HSE12 predicts that TlNbO3 (space group #160) has a lowest zone-center optical phonon frequency (negative if imaginary) of 106.3 cm⁻¹.
DFT (PBEsol) gives TiIrCoAl (space group #216) a lowest zone-center optical phonon frequency (negative if imaginary) of 187.1 cm⁻¹.
MEAM (force field) predicts that CoCu5 (space group P4/mmm) (+1.5% uniaxial strain along [001]) has a strain energy Es of 0.745 meV/atom and a uniaxial stress σ (positive in tension) of 1.368 GPa.
N12 gives BaPtTe (space group #187) an electronic density of states near the Fermi level (within about 0.2 eV) of 0.138 states/eV per atom.